{"formula": "diffusion of the pair of substitutional P and a vacancy on Al sites along the Σ5 (310)[001] symmetric tilt grain boundary in L12 Al3Sc", "xc": "RPBE", "remark": "not checked against measurements", "E_segr vs the same defect in bulk Al₃Sc (<0 = bound) [eV]": -1.81}